Computed values

ZnCdGe2As4 in P1 | PET-OMat-S (machine-learned potential) | V/N: 24.9 Å³ per atom